Simulation summary

Compound; Case; Method; Remark; Result
BAs (F-43m) with S on 6.25% of the As sites (2.3×10²¹ cm⁻³); periodic array of neutral dopants, at the undoped r2SCAN lattice, no spin-orbit coupling; TASK on r2SCAN geometries; "the same calculation in HSE06 missed its lab check; the Fermi level is uncertain"; EF − E_VBM 2.005 eV
Te-doped AlAs (F-43m, 6.8×10²⁰ cm⁻³, 3.12% of As sites substituted); non-SOC calculation, ordered array of neutral impurities, host at its undoped r2SCAN lattice constants; HSE06 on r2SCAN geometries; this method missed its lab check; "EF − E_VBM 2.386 eV; electron conductivity effective mass 0.389 mₑ; Drude plasma frequency 1.56 eV"
MgZnO2 (Pmc21) with Ce on 6.25% of the Mg sites (1.3×10²¹ cm⁻³); ordered alloy, periodic array of neutral dopants, at the undoped r2SCAN lattice, no spin-orbit coupling; TASK on r2SCAN geometries; the same calculation in HSE06 missed its lab check; "EF − E_VBM 4.681 eV; optical band gap widening 0.911 eV"
Si3Ge (P-4m2) with As on 1.04% of the Si sites (3.8×10²⁰ cm⁻³); ordered alloy, periodic array of neutral dopants, site beside 2 Si and 2 Ge, at the undoped r2SCAN lattice, site symmetry mm2, no spin-orbit coupling; HSE06 on r2SCAN geometries; "this method missed its lab check; another form is close in energy, and other methods may prefer it; the sampled k-points may miss some valleys"; "EF − E_VBM 1.176 eV; electron conductivity effective mass 0.427 mₑ; Drude plasma frequency 1.10 eV"
ZnTe (F-43m) with Br on 3.12% of the Te sites (5.6×10²⁰ cm⁻³); periodic array of neutral dopants, at the undoped r2SCAN+rVV10 lattice, no spin-orbit coupling; TASK on r2SCAN geometries; "the same calculation in HSE06 missed its lab check; the Fermi level is uncertain; the sampled k-points may miss some valleys"; "EF − E_VBM 3.105 eV; optical band gap widening 0.520 eV"
substitutionally F-doped Zn₂SnO₄ (P₄₁₂₂) (6.25% of O sites, 3.1×10²¹ cm⁻³); periodic dopant array (neutral), site among 3 Zn and 1 Sn, lattice not relaxed for doping (undoped r2SCAN), site symmetry 1, without SOC; DFT-r2SCAN; "the same calculation in HSE06 missed its lab check; another form is close in energy, and other methods may prefer it; the Fermi level is uncertain"; "EF − E_VBM 3.635 eV; optical band gap widening 1.629 eV"
MgZnO₂ (Pmc21) with 12.5% of the Zn sites occupied by Ga (2.6×10²¹ cm⁻³); periodically doped ordered alloy, neutral impurities, r2SCAN cell parameters from before doping, excluding SOC; HSE06 on r2SCAN geometries; this method missed its lab check; "EF − E_VBM 5.182 eV; optical band gap widening 1.366 eV; electron conductivity effective mass 0.550 mₑ; Drude plasma frequency 2.58 eV"
InGaZnO₄:Sb (R3m, 11.1% substitution on the Zn site, [Sb] = 1.4×10²¹ cm⁻³); Ga/Zn layer-ordered crystal, periodic neutral dopants on Cs sites, pristine r2SCAN cell, no SOC; DFT-r2SCAN; "the same calculation in HSE06 missed its lab check; another form is close in energy, and other methods may prefer it"; "EF − E_VBM 3.320 eV; optical band gap widening 1.584 eV; electron conductivity effective mass 0.517 mₑ; Drude plasma frequency 1.91 eV"
cubic BN (F-43m) with Si on 6.25% of the B sites (5.3×10²¹ cm⁻³); periodic array of neutral dopants, at the undoped r2SCAN lattice, no spin-orbit coupling; DFT-r2SCAN; "the same calculation in HSE06 missed its lab check; the Fermi level is uncertain"; EF − E_VBM 5.860 eV
Si-substituted InN (P63mc, In-site dopant fraction 2.78%, dopant density 8.9×10²⁰ cm⁻³); non-SOC calculation, ordered array of neutral impurities, host at its undoped r2SCAN lattice constants; TASK on r2SCAN geometries; the same calculation in HSE06 missed its lab check; "EF − E_VBM 2.058 eV; optical band gap widening 1.636 eV; electron conductivity effective mass 0.396 mₑ; Drude plasma frequency 1.76 eV"
cubic BN (F-43m) with Sn on 3.12% of the B sites (2.7×10²¹ cm⁻³); periodic array of neutral dopants, at the undoped r2SCAN lattice, no spin-orbit coupling; DFT-r2SCAN; the same calculation in HSE06 missed its lab check; "EF − E_VBM 5.486 eV; electron conductivity effective mass 0.484 mₑ; Drude plasma frequency 2.75 eV"
anatase TiO₂ (I41/amd) with Sb at 1.56% of the Ti positions and a dopant density of 4.6 × 10²⁰ /cm³; non-SOC calculation, ordered array of neutral impurities, host at its undoped r2SCAN lattice constants; TASK on r2SCAN geometries; the same calculation in HSE06 missed its lab check; "EF − E_VBM 3.251 eV; electron conductivity effective mass 0.829 mₑ; Drude plasma frequency 0.872 eV"
Hf-substituted R3m InGaZnO₄ (In-site fraction 4%, dopant density 4.9×10²⁰ cm⁻³); Ga and Zn in different layers, q = 0 dopant with periodic images, r2SCAN lattice of the undoped host, site point group 3m, no SOC; LAK on r2SCAN geometries; "the same calculation in HSE06 missed its lab check; another form is close in energy, and other methods may prefer it"; "EF − E_VBM 2.748 eV; optical band gap widening 0.772 eV; electron conductivity effective mass 0.364 mₑ; Drude plasma frequency 1.36 eV"
cubic BN (F-43m) with Si on 3.12% of the B sites (2.7×10²¹ cm⁻³); periodic array of neutral dopants, at the undoped r2SCAN lattice, no spin-orbit coupling; DFT-r2SCAN; the same calculation in HSE06 missed its lab check; "EF − E_VBM 5.538 eV; electron conductivity effective mass 0.448 mₑ; Drude plasma frequency 2.86 eV"
InN (P63mc) with S on 2.78% of the N sites (8.9×10²⁰ cm⁻³); periodic array of neutral dopants, at the undoped r2SCAN lattice, no spin-orbit coupling; HSE06 on r2SCAN geometries; this method missed its lab check; "EF − E_VBM 2.202 eV; optical band gap widening 1.712 eV; electron conductivity effective mass 0.380 mₑ; Drude plasma frequency 1.80 eV"
Zn2SnO4 (P4122) with Mo on 6.25% of the Zn sites (1.5×10²¹ cm⁻³); periodic array of neutral dopants, site beside 6 O, at the undoped r2SCAN lattice, no spin-orbit coupling; DFT-r2SCAN; the same calculation in HSE06 missed its lab check; "EF − E_VBM 3.426 eV; optical band gap widening 1.404 eV; electron conductivity effective mass 0.491 mₑ; Drude plasma frequency 2.08 eV"
hexagonal ZnO (P63mc) with Mo substituting for 6.25% of the Zn atoms (2.6×10²¹ cm⁻³); periodic neutral dopants, r2SCAN lattice of the undoped material, dopant site symmetry m, SOC not included; LAK on r2SCAN geometries; "the same calculation in HSE06 missed its lab check; another form is close in energy, and other methods may prefer it; the Fermi level is uncertain"; "EF − E_VBM 3.087 eV; optical band gap widening 1.838 eV"
Y-doped cubic SrTiO₃ (Pm-3m) with 12.5% of the Sr sites substituted (2.1×10²¹ cm⁻³); non-SOC calculation, ordered array of neutral impurities, host at its undoped r2SCAN lattice constants; LAK on r2SCAN geometries; "the same calculation in HSE06 missed its lab check; forms that distort the whole host were lower"; "EF − E_VBM 2.918 eV; electron conductivity effective mass 0.850 mₑ; Drude plasma frequency 1.84 eV"